DFT results

With DFT (PBEsol), we obtain for Ba2Zn2SiGa (space group P-6m2) a phonon-limited resistivity at 300 K of 61.3 μΩ cm.
Calculations on Nb5TiCN5 (space group P3m1) with r2SCAN meta-GGA yield a phonon-limited resistivity at 300 K of 35.2 μΩ cm.
Calculations on HfNb2TaN4 (space group P3m1) (on the lattice of HfNb2VN4) with DFT (PBEsol) yield a phonon-limited resistivity at 300 K of 19.5 μΩ cm.
With DFT (PBEsol), we obtain for dihafnium nitride (space group Pnnm) a phonon-limited resistivity at 300 K of 27.5 μΩ cm.